| crystal | space group | system | theory | mean transverse strain [%] |
|---|---|---|---|---|
| rhombohedral scandium indium selenide (Sc2InSe) | #166 | under uniaxial strain of -3% in the [11-20] direction | r²SCAN | 0.932 |
| IrPtNi2Al4 | I4mm | -1.5% uniaxial strain along [110] | r²SCAN | 0.642 |